Calculated properties

r²SCAN predicts that SnZr [Pnma, #62] has a mean net atomic charge of Zr from Bader analysis of 1.25 e and a mean net atomic charge of Sn from Bader analysis of -1.25 e.
r²SCAN gives AgLaBaSi3 [Fmmm, #69] a reflectivity for light of wavelength 450 nm of 43 %, a reflectivity for light of wavelength 550 nm of 46 %, a reflectivity for light of wavelength 633 nm of 40 % and a reflectivity for light of wavelength 650 nm of 39 %.
r²SCAN gives Mo2BaH8 [Cm, #8] a mean net atomic charge of Ba from Bader analysis of 1.50 e, a mean net atomic charge of Mo from Bader analysis of 0.97 e and a mean net atomic charge of H from Bader analysis of -0.43 e.
r²SCAN gives silver antimony selenide (AgSbSe2) [R-3m, #166] a mean net atomic charge of Ag from Bader analysis of 0.40 e, a mean net atomic charge of Sb from Bader analysis of 0.99 e and a mean net atomic charge of Se from Bader analysis of -0.69 e.
r²SCAN gives Nb2TiBi2PbSrO12 [I4mm, #107] an average electron effective mass of 0.48 m_0.
r²SCAN predicts that Mn3Co4Ge [I4/mmm] has a heat of formation of -0.19 eV per atom.
r²SCAN predicts that SnZn2AgSr [Imm2, #44] has an imaginary part of the dielectric constant due to interband transitions at 3 eV of 11 and an imaginary part of the dielectric constant due to interband transitions at 5 eV of 4.7.
r²SCAN predicts that Al2ZnIr2NiTi3 [Amm2, #38] has an imaginary part of the dielectric constant due to interband transitions at 3 eV of 18 and an imaginary part of the dielectric constant due to interband transitions at 5 eV of 10.
r²SCAN+rVV10 gives Ca4TeSe3 [P2/c] a calculated VBM–CBM gap of 2.17 eV.
r²SCAN predicts that K2CmF6 [Immm, #71] has an electric field gradient Vzz at K of -0.89 ×10²¹ V/m², a (Vxx − Vyy)/Vzz at the K site of 0.19, an abs(CQ) for K of 1.30 MHz and a highest-frequency K NQR line of 0.655 MHz.
r²SCAN + SOC gives GaRhFeMn [P-4m2, #115] a magnetic anisotropy energy density of -1.07 MJ/m³, a MCA energy of -0.18 meV per magnetic atom and a net spin magnetization of 0.48 T.
r²SCAN gives olivine-type sodium tetrachlorozincate an energy separation ΔE to the next valence band of 0.00 eV.